Calculated properties

Compound  Symmetry  Functional  Remark  Highest zone-center phonon [cm⁻¹]
rhombohedral F6GaNi  #148  PET-OMat-S (machine-learned potential)  without LO-TO splitting  641
tetragonal BaCa3Sr2  #123  PET-MAD-S 1.6 (machine-learned potential)  doubtful: it relaxed to a cell whose proportions differ from the given one's by over 8%; without LO-TO splitting  134
trigonal Al2OTi6  #164  SevenNet-0 (machine-learned potential)  without LO-TO splitting  409
ScNi2Al2  P4/nmm  SevenNet-0 (machine-learned potential)  without LO-TO splitting  354
monoclinic HNa2PZn  #11  PET-MAD-S 1.6 (machine-learned potential)  without LO-TO splitting  1248
orthorhombic Al5HfRh6  #65  SevenNet-0 (machine-learned potential)  without LO-TO splitting  341
monoclinic CuGe2Sr2  #12  PET-OMat-S (machine-learned potential)  without LO-TO splitting  224
rhombohedral CN4Y5  #166  r2SCAN  without LO-TO splitting  565
orthorhombic IrYZn  #63  PBEsol  without LO-TO splitting  213
orthorhombic Ir2La2Ni  #71  MACE-MPA-0 (machine-learned potential)  without LO-TO splitting  214
monoclinic S4SnTi  #14  PBEsol  without LO-TO splitting  343
monoclinic PtS3SeSn  #8  rVV10  without LO-TO splitting  324
tetragonal AgRh2Si  #123  MACE-MPA-0 (machine-learned potential)  without LO-TO splitting  301
orthorhombic Mg2NiY  #63  PBEsol  without LO-TO splitting  279
rhombohedral Mn3Te8V  #166  rVV10  without LO-TO splitting  220
orthorhombic CdPb2S3  #71  SevenNet-l3i5 (machine-learned potential)  without LO-TO splitting  217